First-principles data

bare AlN(10-10) slab, recoil ejection of Al from the surface, cell 0.93 nm², 0 K, Al lying 0.21 Å below the highest atom (3 Al-N bonds to the surface) recoiling with 22.91 eV at 50° from the outward normal, azimuth random and open, single trajectory by r²SCAN molecular dynamics => height gained by the aluminum atom after 6.52 fs 0.53 angstrom, height gained by the aluminum atom after 12.84 fs 1.01 angstrom, height gained by the aluminum atom after 19.57 fs 1.50 angstrom, height gained by the aluminum atom after 27.65 fs 2.03 angstrom, height gained by the aluminum atom after 36.16 fs 2.52 angstrom, height gained by the aluminum atom after 46.05 fs 3.01 angstrom